B2 H6 Ra1 (#160) / N12 / direction-averaged optical dielectric constant: 3.095 / long-wavelength index of refraction (isotropic average): 1.759 / ne − no: -0.019
Cs3Au2Cl2Br3 (I4/mmm) / r²SCAN+D4 / direction-averaged optical dielectric constant: 3.332 / long-wavelength index of refraction (isotropic average): 1.825
As1 I1 Ra2 (#166) / PBEsol (remark: doubtful) / direction-averaged optical dielectric constant: 6.339 / long-wavelength index of refraction (isotropic average): 2.518
ZnAl2Se3Te (P1) / PBEsol / direction-averaged optical dielectric constant: 7.148 / long-wavelength index of refraction (isotropic average): 2.674
C4 La4 O1 S3 (#8) / PBEsol / direction-averaged optical dielectric constant: 6.205 / long-wavelength index of refraction (isotropic average): 2.491
As1 Be4 Na4 P3 (#107) / r2SCAN / direction-averaged optical dielectric constant: 6.818 / long-wavelength index of refraction (isotropic average): 2.611
Cl4 Mg1 Zn1 (#82) / SOGGA11 / direction-averaged optical dielectric constant: 2.414 / long-wavelength index of refraction (isotropic average): 1.554 / ne − no: 0.011
Ag2 C3 Cu1 N3 S3 (#8) / BLYP+U+D3(BJ) / direction-averaged optical dielectric constant: 3.757 / long-wavelength index of refraction (isotropic average): 1.938
Ag1 Ga2 Li1 Te4 (#121) / r2SCAN (remark: doubtful) / direction-averaged optical dielectric constant: 8.333 / long-wavelength index of refraction (isotropic average): 2.887
CaMgW2O8 (I-4) / r2SCAN / direction-averaged optical dielectric constant: 3.778 / long-wavelength index of refraction (isotropic average): 1.944 / ne − no: 0.014
Br1 Cs2 I3 Pb1 (#71), (001)-plane biaxial strain: -0.8% / PBEsol / direction-averaged optical dielectric constant: 4.386 / long-wavelength index of refraction (isotropic average): 2.094
barium hexafluorostannate (#225) / r2SCAN / direction-averaged optical dielectric constant: 1.791 / long-wavelength index of refraction (isotropic average): 1.338 / ne − no: 0.000
Au1 Cl1 Cs2 (#225) / EV93 / direction-averaged optical dielectric constant: 3.300 / long-wavelength index of refraction (isotropic average): 1.817 / ne − no: 0.000
Cl5 N2 P1 (#1) / r²SCAN+D3(BJ) / direction-averaged optical dielectric constant: 2.432 / long-wavelength index of refraction (isotropic average): 1.560
rocksalt thallium(I) bromide (#225) / LDA / direction-averaged optical dielectric constant: 6.020 / long-wavelength index of refraction (isotropic average): 2.454 / ne − no: 0.000 [measured: TlBr (Pm-3m): electronic permittivity 5.4 (square of refractive index), refractive index 2.371]
CA2 (#15) / r2SCAN / direction-averaged optical dielectric constant: 2.680 / long-wavelength index of refraction (isotropic average): 1.637 [measured: refractive index 1.64 (single crystal, approximate, 0.4% Nd)]
Cd1 Li2 S2 Si1 Te2 (#42) / r²SCAN+D3(BJ) (remark: doubtful) / direction-averaged optical dielectric constant: 5.612 / long-wavelength index of refraction (isotropic average): 2.369
wolframite-type scandium tantalate / AM05 / direction-averaged optical dielectric constant: 5.112 / long-wavelength index of refraction (isotropic average): 2.261
Cd3 Mg2 S3 Se2 (#8) / r2SCAN / direction-averaged optical dielectric constant: 4.989 / long-wavelength index of refraction (isotropic average): 2.234
Ac1 Lu1 O2 Se1 (#12) / r2SCAN / direction-averaged optical dielectric constant: 5.107 / long-wavelength index of refraction (isotropic average): 2.260
BeSe2 (Pa-3) / N12 (remark: doubtful) / direction-averaged optical dielectric constant: 13.45 / long-wavelength index of refraction (isotropic average): 3.668
Mo1 O8 Sr2 W1 (#82) / PBEsol / direction-averaged optical dielectric constant: 3.686 / long-wavelength index of refraction (isotropic average): 1.920 / ne − no: 0.012
Cs2 I2 K2 O1 (#139) / r²SCAN+D3(BJ) / direction-averaged optical dielectric constant: 2.921 / long-wavelength index of refraction (isotropic average): 1.709
ScIn3O6 (R3) / LDA / direction-averaged optical dielectric constant: 4.822 / long-wavelength index of refraction (isotropic average): 2.196 / ne − no: -0.067